Computed values

| Crystal | Symmetry | Case | Theory | Result |
|---|---|---|---|---|
| RbBrF2 | R-3m, rhombohedral | -1.5% equibiaxial strain in (0001) | HISS | minimum optical phonon frequency ω_min at the Γ point (imaginary modes negative) 74.31 cm-1 |
| tungstia | Pbcm, orthorhombic | -0.75% uniaxial strain parallel to [100] | PBEsol | minimum optical phonon frequency ω_min at the Γ point (imaginary modes negative) -68.55 cm-1 |
| InCu | P6_3/mmc, hexagonal | +3% uniaxial strain parallel to [1-100] | MACE-MPA-0 (machine-learned potential) | minimum optical phonon frequency ω_min at the Γ point (imaginary modes negative) 92.85 cm-1 |
| In4GaP2As3 | R3m | - | r2SCAN | minimum optical phonon frequency ω_min at the Γ point (imaginary modes negative) 34.76 cm-1; orientation-averaged phonon thermal conductivity at 300 K 20.45 W/(m K); phonon thermal conductivity perpendicular to the c-axis at 300 K 21.52 W/(m K); direction-averaged lattice contribution to the thermal conductivity at 300 K with every element isotopically pure 20.54 W/(m K) |
| ScAl3O6 | R-3, rhombohedral | - | MACE-MPA-0 (machine-learned potential) | minimum optical phonon frequency ω_min at the Γ point (imaginary modes negative) 43.59 cm-1 |
| GaV2 | I4/mmm, tetragonal | - | HSEsol | minimum optical phonon frequency ω_min at the Γ point (imaginary modes negative) 216.6 cm-1 |
| InNi4Ge3 | Im-3m, cubic | at the lattice parameters of Ni4AlGe3 | PBEsol | minimum optical phonon frequency ω_min at the Γ point (imaginary modes negative) -28.58 cm-1 |
| In2Ga2AsP2Sb | P2 | at 0.5 GPa | PBEsol | minimum optical phonon frequency ω_min at the Γ point (imaginary modes negative) 50.63 cm-1 |